DFT results

## cubic K₃BiTe₃(301) slab in P2₁3, No. 198
r2SCAN+rVV10 results
remark: perhaps lowered by a distortion
surface energy σ: 0.33 J/m2

## tetragonal VW₄Si₃(001) slab in I4/mcm, No. 140
r2SCAN meta-GGA results
surface energy σ: 2.56 J/m2

## CuSe4S2Br2 in P-1, (121) surface
r2SCAN+rVV10 results
surface energy σ: 0.23 J/m2

## orthorhombic LiAlH₄(100) slab in Pnc2, No. 30
r2SCAN meta-GGA results
surface energy σ: 0.56 J/m2

## Li6MgI8 in Fm-3m, (210) surface
r2SCAN meta-GGA results
surface energy σ: 0.18 J/m2

## hexagonal WRe₃C₂(0001) slab in P6̄m2, No. 187
r2SCAN meta-GGA results
surface energy σ: 3.66 J/m2

## tetragonal LiCd₂InTe₄(100) slab in I4̄, No. 82
r2SCAN meta-GGA results
surface energy σ: 0.52 J/m2

## orthorhombic Ta₄Mn₅CoAl₂(102) slab in Amm2, No. 38
r2SCAN meta-GGA results
surface energy σ: 2.74 J/m2

## tetragonal CoNi₆Ga(112) slab in P4/mmm, No. 123
r2SCAN meta-GGA results
surface energy σ: 2.23 J/m2

## trigonal BaMgO₂(011̄2) slab in P3₁21, No. 152
r2SCAN meta-GGA results
surface energy σ: 1.08 J/m2

## rhombohedral CdInSbTe(112̄0) slab in R3m, No. 160
r2SCAN+rVV10 results
surface energy σ: 0.35 J/m2

## rhombohedral LiSbN₂(0001) slab in R3̄m, No. 166
r2SCAN meta-GGA results
surface energy σ: 0.88 J/m2

## cubic CoCuGa₂(111) slab in Fm3̄m, No. 225
r2SCAN meta-GGA results
surface energy σ: 1.03 J/m2

## rhombohedral Cr₃TeSe₂(101̄1) slab in R3̄m, No. 166
r2SCAN+rVV10 results
surface energy σ: 0.72 J/m2

## TmFePd6 in Fm-3m, (110) surface
r2SCAN meta-GGA results
surface energy σ: 1.67 J/m2

## beta-Si3N4 in P63/m, (11-20) surface
r2SCAN meta-GGA results
surface energy σ: 2.16 J/m2
lab value: Si3N4 (phase not stated): mean surface energy = 1.8 J/m² (clean powder surface)

## Mg19SbC2ON7S2 in P63/mmc, (10-12) surface
r2SCAN meta-GGA results
surface energy σ: 1.24 J/m2

## La2SnS in R-3m, (10-17) surface
r2SCAN+rVV10 results
surface energy σ: 0.90 J/m2

## monoclinic SrGdMnGaO₆(001) slab in P2₁, No. 4
r2SCAN+U results
surface energy σ: 1.29 J/m2

## defect chalcopyrite ZnAl₂Se₄(101) slab
r2SCAN meta-GGA results
remark: may be polar
surface energy σ: 0.53 J/m2

## cubic Y₃VPd₁₂(210) slab in Im3̄m, No. 229
r2SCAN meta-GGA results
surface energy σ: 1.80 J/m2

## rhombohedral AsF₅(112̄6) slab in R32, No. 155
r2SCAN+rVV10 results
surface energy σ: 0.10 J/m2

## orthorhombic LaFe₅P₃(021) slab in Cmcm, No. 63
r2SCAN meta-GGA results
surface energy σ: 1.61 J/m2

## BeInAl2SiN5 in P21, (001) surface
r2SCAN meta-GGA results
surface energy σ: 1.84 J/m2